{"compound": "orthorhombic Co2Se", "space_group": "Cmcm", "method": "SCAN+rVV10", "density of states within about 0.2 eV of the Fermi level [states/eV per atom]": 0.827, "spin polarisation near the Fermi level [%]": -29.11, "largest spin moment on one atom [μB]": 1.701}
{"compound": "tetragonal Co4NiRh3", "space_group": "P4mm", "system": "uniaxial [110] strain of -0.75%", "method": "r²SCAN", "density of states within about 0.2 eV of the Fermi level [states/eV per atom]": 1.067, "spin polarisation near the Fermi level [%]": -32.98, "largest spin moment on one atom [μB]": 1.998}
{"compound": "rhombohedral Mo6Nb", "space_group": "R-3m", "system": "(0001)-plane biaxial strain: +1.2%", "method": "HLE17", "density of states within about 0.2 eV of the Fermi level [states/eV per atom]": 0.612}
{"compound": "Cd2Zn3Ga3", "space_group": "R32", "system": "+3% biaxial strain in the (0001) plane", "method": "optB88-vdW", "remark": "doubtful", "density of states within about 0.2 eV of the Fermi level [states/eV per atom]": 0.367}
{"compound": "monoclinic CdCu2PbS3Te", "space_group": "Cm", "method": "MVS", "density of states within about 0.2 eV of the Fermi level [states/eV per atom]": 0.133}
{"compound": "cubic CoFeGaV", "space_group": "F-43m", "system": "+1.6% strain along the [001] axis, no transverse cell relaxation", "method": "MS1", "density of states within about 0.2 eV of the Fermi level [states/eV per atom]": 0.489, "mean Fermi velocity [10⁵ m/s]": 2.082, "spin polarisation near the Fermi level [%]": 98.95, "largest spin moment on one atom [μB]": 0.821, "energy relative to the unstrained cell [meV/atom]": 1.972, "uniaxial stress, positive in tension [GPa]": 3.632}
{"compound": "trigonal Mo6Ta2Ti", "space_group": "P-31m", "method": "mBEEF", "density of states within about 0.2 eV of the Fermi level [states/eV per atom]": 0.684}
{"compound": "TiAgAl3", "space_group": "P3m1", "method": "DFT-LDA", "density of states within about 0.2 eV of the Fermi level [states/eV per atom]": 0.650}